According to DFT-r2SCAN, a neutral missing hydrogen atom in a sheet of LiH₂N (calculated in a cell of 48 atoms) has a M_tot per cell of 1 μ_B.